compound  case  method  remark  distance from the attacked As to the leaving Se [Å]  distance from the attacked As to the molecule's N [Å]  distance from the molecule's N to the transferred H [Å]  distance from the leaving Se to the transferred H [Å]
a-As₂Se₃  reaction As-Se + NH3 → As-NH2 + H-Se of one molecule with one As-Se bond, at one 2.43 Å bond picked for a low transition state and for a low product, with the attacked As bonded to 3 Se, and the leaving Se to 2 As at an angle of 91° to the bond, with the molecule beside it, before it reacts  r2SCAN+rVV10  a learned potential made the glass  2.44  3.85  1.02  3.15